{"formula": "LiAgMoO4", "sg": "No. 82", "case": "(100)-oriented surface, 10.1 Å thick", "xc": "hybrid DFT (HSE06)", "electron affinity [eV]": 3.63}
{"formula": "Ba2LaRhO6", "sg": "No. 225", "case": "(110)-oriented surface, 12.0 Å thick", "xc": "hybrid DFT (HSE06)", "electronic density of states near the Fermi level (within about 0.2 eV) [states/eV per atom]": 0.157, "spin polarization around the Fermi energy [%]": -100, "maximum site-projected spin moment [μB]": 1.156}
{"formula": "MgCuO2", "sg": "Cmme", "case": "neutral Mg vacancy, 32-atom cell", "xc": "DFT (r2SCAN)", "mean outward displacement of first-shell atoms from the defect site [Å]": 0.114, "largest displacement magnitude among host-lattice atoms [Å]": 0.126}
{"formula": "Ga2Al2P3Sb", "sg": "Pm", "case": "Hg substituting for Ga (next to 3 P and 1 Sb), 1 in 8", "xc": "mTASK", "calculated width of the largest electronic gap close to EF [eV]": 1.298, "calculated energy separation between the highest filled and lowest empty states [eV]": 0.000}
{"formula": "CuSn2SeS3", "sg": "No. 166", "case": "neutral S-site vacancy (V_S), relative to the pure elements, supercell of 28 atoms", "xc": "DFT (r2SCAN)", "defect formation energy [eV]": 1.35}
{"formula": "MoPt6Ni5", "sg": "No. 65", "case": "Cu replacing Pt (Cu_Pt) (next to 2 Mo, 6 Ni and 4 Pt), site fraction 1/18", "xc": "DFT (PBEsol)", "remark": "doubtful", "net spin magnetisation per cell [μB]": 5.698}
{"formula": "HfTi4Al2C3", "sg": "R-3m", "case": "neutral C vacancy (next to 3 Hf and 3 Ti), 40-atom cell, from the pure elements", "xc": "DFT (r2SCAN)", "defect formation energy [eV]": 2.84}
{"formula": "AgIr2Cu21", "sg": "P2/m", "xc": "DFT (r2SCAN)", "formation energy [eV per atom]": 0.06}
{"formula": "Ra2ZrSnO6", "sg": "No. 225", "case": "Rb replacing Ra (Rb_Ra), site fraction 1/8", "xc": "hybrid DFT (HSE06)", "remark": "doubtful", "net spin magnetisation per cell [μB]": 1}
{"formula": "CsRb2MgBr5", "sg": "No. 71", "case": "(100)-oriented surface, 7.9 Å thick", "xc": "HISS", "ionisation energy [eV]": 6.28}
{"formula": "Ca3Cu2", "sg": "No. 127", "case": "Zn replacing Cu (Zn_Cu), site fraction 1/12", "xc": "DFT (r2SCAN)", "energy of substitution [eV]": -0.36}
{"formula": "TaW5Mo6", "sg": "No. 71", "case": "neutral W on the Mo site (W_Mo) (next to 2 Ta and 6 W), relative to the pure elements, supercell of 24 atoms", "xc": "DFT (r2SCAN)", "defect formation energy [eV]": 0.07}
{"formula": "CrAs2", "sg": "No. 36", "case": "(100)-oriented surface, 9.1 Å thick", "xc": "hybrid DFT (HSE06)", "calculated electronic band gap [eV]": 0.00}
{"formula": "TiAuZn2", "sg": "No. 216", "case": "(110)-oriented surface, 6.6 Å thick", "xc": "rev-vdW-DF2", "remark": "doubtful: it includes the strain energy of another functional's geometry", "surface energy σ [J/m^2]": 1.46}
{"formula": "FeAl6", "sg": "No. 63", "case": "Mn replacing Fe (Mn_Fe), site fraction 1/4", "xc": "DFT (PBEsol)", "electronic density of states near the Fermi level (within about 0.4 eV) [states/eV per atom]": 0.323}
{"formula": "GeSi5", "sg": "No. 31", "case": "(010)-oriented surface, d_slab = 11.6 Å, hydrogen termination", "xc": "DFT (LDA)", "ionisation energy [eV]": 4.78}
{"formula": "Ti3IrO", "sg": "Cmcm", "xc": "TASK", "electronic density of states near the Fermi level (within about 0.4 eV) [states/eV per atom]": 0.586}
{"formula": "Mn2SnF6", "sg": "No. 162", "xc": "hybrid DFT (HSE06)", "calculated width of the largest electronic gap close to EF [eV]": 4.068, "calculated energy separation between the highest filled and lowest empty states [eV]": 4.068, "maximum site-projected spin moment [μB]": 4.471}
{"formula": "V7Co6", "sg": "R-3m", "case": "(10-11) surface, 11.9 Å film", "xc": "r2SCAN+rVV10", "electronic density of states near the Fermi level (within about 0.2 eV) [states/eV per atom]": 1.327}
{"formula": "Mo2Rh3Co3", "sg": "No. 187", "case": "neutral Co on the Mo site (Co_Mo) (site 2 of 2), 24 atoms per supercell", "xc": "r2SCAN+rVV10", "electronic density of states near the Fermi level (within about 0.4 eV) [states/eV per atom]": 0.699, "spin polarization around the Fermi energy [%]": -19.73, "net spin magnetisation per cell [μB]": 13.81, "maximum site-projected spin moment [μB]": 2.138}
{"formula": "ScIn2Al3N6", "sg": "No. 8", "xc": "DFT (r2SCAN)", "lattice constant a [Å]": 12.24, "length of lattice vector b [Å]": 3.292, "c-axis length [Å]": 7.755}
{"formula": "CaHgBr2", "sg": "No. 166", "case": "(11-20)-oriented surface, 8.3 Å thick", "xc": "DFT (PBEsol)", "surface energy σ [J/m^2]": 0.18}
{"formula": "L12 VPt3", "case": "(311)-oriented surface, 7.0 Å thick", "xc": "hybrid DFT (HSE06)", "calculated electronic band gap [eV]": 0.00}
{"formula": "GaGeSe", "sg": "No. 166", "xc": "SCAN+rVV10", "direction-averaged hole mass mh (harmonic mean) [m0]": 0.178}
{"formula": "TiMo3Se5Te3", "sg": "No. 1", "xc": "HISS", "electronic density of states near the Fermi level (within about 0.4 eV) [states/eV per atom]": 0.234}
{"formula": "Sc4Ru3Ga", "sg": "R-3m", "case": "neutral Ru vacancy (8-fold site), 32-atom cell", "xc": "r2SCAN-L", "electronic density of states near the Fermi level (within about 0.4 eV) [states/eV per atom]": 0.534}
{"formula": "Sc5SnTe5", "sg": "No. 12", "case": "(100)-oriented surface, 12.2 Å thick", "xc": "hybrid DFT (HSE06)", "remark": "doubtful: it includes the strain energy of another functional's geometry", "surface energy σ [J/m^2]": 1.02}
{"formula": "Co4Ni", "sg": "I4/m", "case": "(110) surface, 3.9 Å film", "xc": "DFT (r2SCAN)", "E_vac − EF [eV]": 4.27}
{"formula": "Mg2Zn3S5", "sg": "Imm2", "case": "(100) surface, 5.8 Å film", "xc": "HISS", "ionisation energy [eV]": 7.15}
{"formula": "CaPdBN", "sg": "No. 129", "case": "(100)-oriented surface, 9.3 Å thick", "xc": "SCAN+rVV10", "remark": "doubtful: the gap is so narrow that the bands may be crossed or inverted", "calculated Eg^dir [eV]": 0.206}
{"formula": "Ag2CdSiTe4", "sg": "No. 121", "case": "(100)-oriented surface, 12.5 Å thick", "xc": "hybrid DFT (HSE06)", "avg. NN distance rNN [Å]": 2.598, "geometric slab thickness excluding atomic radii [Å]": 12.89, "minimum nearest-neighbour distance [Å]": 2.454}
{"formula": "TiIrGe", "sg": "No. 187", "case": "(11-20)-oriented surface, 6.4 Å thick", "xc": "DFT (r2SCAN)", "avg. NN distance rNN [Å]": 2.521, "geometric slab thickness excluding atomic radii [Å]": 4.903, "minimum nearest-neighbour distance [Å]": 2.415}